compound	space group	system	method	remark	result
MgCd5ZnTe7	R3m	-2% uniaxial strain along [11-20]	PET-OMAD-S (machine-learned potential)	-	energy relative to the unstrained cell 1.735 meV/atom; uniaxial stress, positive in tension -0.829 GPa
A15 niobium-germanium	-	-1.5% biaxial strain in the (111) plane, other dimensions held	PBEsol	doubtful: the cells may differ in a second way, such as a distortion that only some of them made, so their differences needn't come from the stated change	density of states within about 0.2 eV of the Fermi level 1.288 states/eV per atom; energy relative to the unstrained cell 9.776 meV/atom; mean in-plane stress, positive in tension -6.636 GPa
AsOF	Cc	at 4 GPa	HSE06+D3	-	calculated smallest direct gap 5.415 eV
C18H10Se4	P-1	-	r²SCAN+D3(BJ)	-	mean electron mass 0.64 electron masses
Nb3B2	P4/mbm	+3% uniaxial strain along [110]	PBEsol	-	volume 12.6 Å³ per atom
TiVMo2N4	P3m1	-	PBEsol+DMFT	-	largest lasting moment of a d shell in the paramagnet 0.531 μB; largest instantaneous moment of a d shell 1.796 μB; mass enhancement of the quasiparticles 1.435
TlMgSbBr6	P-31c	-	r2SCAN	-	volume 35.1 Å³ per atom
V4Zn4Co	I4/mmm	-	LDA	-	density of states within about 0.2 eV of the Fermi level 0.702 states/eV per atom